r²SCAN predicts that O on Se's site next to a vacancy of W in 2H-WSe2 (P63/mmc) (2H polytype, at the measured lattice, charge -2, C1 but nearly Cs symmetry, atom: the defect's O, with 2 W as neighbours) (remark: the ground state's spin is unsure) has an on-site force constant along the stiffest axis (all other atoms fixed) of 20.2 eV/Å², an on-site IFC (intermediate axis, other atoms fixed) of 12.1 eV/Å² and a minimum principal value of the onsite force-constant tensor Φ$_{ii}$ (all other atoms clamped) of 5.28 eV/Å².

r²SCAN predicts that aluminum replacing zirconium adjacent to carbon replacing oxygen in monoclinic ZrO$_{2}$ (charge +1, at a 3-fold site of O, C1 symmetry, atom: the defect's C, with 2 O, 1 Al and 1 Zr as neighbours) has an on-site force constant along the stiffest axis (all other atoms fixed) of 33.2 eV/Å², an on-site IFC (intermediate axis, other atoms fixed) of 19.2 eV/Å² and a minimum principal value of the onsite force-constant tensor Φ$_{ii}$ (all other atoms clamped) of 12.8 eV/Å².

r²SCAN gives nitrogen replacing carbon adjacent to an interstitial nitrogen atom in 4H-SiC (4H polytype, charge +1, Cs symmetry, atom: the defect's N nearest to Si, with 4 Si as neighbours) an on-site force constant along the stiffest axis (all other atoms fixed) of 27.0 eV/Å², an on-site IFC (intermediate axis, other atoms fixed) of 19.3 eV/Å² and a minimum principal value of the onsite force-constant tensor Φ$_{ii}$ (all other atoms clamped) of 16.8 eV/Å².

r²SCAN gives O on C's site next to Sn on C's site in C (Fd-3m) (charge -1, C1 symmetry, atom: the defect's O, with 1 C and 1 Sn as neighbours) an on-site force constant along the stiffest axis (all other atoms fixed) of 77.9 eV/Å², an on-site IFC (intermediate axis, other atoms fixed) of 33.5 eV/Å² and a minimum principal value of the onsite force-constant tensor Φ$_{ii}$ (all other atoms clamped) of 11.0 eV/Å².

r²SCAN gives boron replacing gallium adjacent to an interstitial fluorine atom in gallium nitride GaN (charge 0, C1 but nearly Cs symmetry, atom: the defect's F, with 1 B and 4 N as neighbours) an on-site force constant along the stiffest axis (all other atoms fixed) of 41.5 eV/Å², an on-site IFC (intermediate axis, other atoms fixed) of 4.22 eV/Å² and a minimum principal value of the onsite force-constant tensor Φ$_{ii}$ (all other atoms clamped) of 3.29 eV/Å².

r²SCAN gives silicon replacing lanthanum adjacent to an interstitial hydrogen atom in A-La$_{2}$O$_{3}$ (charge +2, C1 but nearly Cs symmetry, atom: the defect's H, with 1 O and 3 La as neighbours) (remark: may depend on the cell's size and k-points) an on-site force constant along the stiffest axis (all other atoms fixed) of 44.3 eV/Å², an on-site IFC (intermediate axis, other atoms fixed) of 2.52 eV/Å², a minimum principal value of the onsite force-constant tensor Φ$_{ii}$ (all other atoms clamped) of 1.54 eV/Å² and a decrease in harmonic zero-point energy on replacing hydrogen with deuterium of 87 meV.

r²SCAN gives nitrogen replacing oxygen adjacent to an interstitial hydrogen atom in rutile GeO$_{2}$ (charge +1, Cs symmetry, atom: the defect's H, with 1 O as neighbours) an on-site force constant along the stiffest axis (all other atoms fixed) of 38.1 eV/Å², an on-site IFC (intermediate axis, other atoms fixed) of 5.88 eV/Å², a minimum principal value of the onsite force-constant tensor Φ$_{ii}$ (all other atoms clamped) of 2.93 eV/Å² and a decrease in harmonic zero-point energy on replacing hydrogen with deuterium of 95 meV.

r²SCAN predicts that aluminum replacing scandium adjacent to an oxygen monovacancy in cubic Sc$_{2}$O$_{3}$ (Ia$\bar{3}$) (charge +1, C1 symmetry, atom: the defect's Al, with 5 O as neighbours) has an on-site force constant along the stiffest axis (all other atoms fixed) of 18.3 eV/Å², an on-site IFC (intermediate axis, other atoms fixed) of 16.1 eV/Å² and a minimum principal value of the onsite force-constant tensor Φ$_{ii}$ (all other atoms clamped) of 12.3 eV/Å².